DFT results

formula  symmetry  system  theory  mean initial-state estimate of the C 1s binding energy [eV]  range of the initial-state estimates of C 1s over the sites [eV]
2H-silicon carbide  P6_3mc, #186  element: C  r2SCAN, initial state alone  281.80  0.00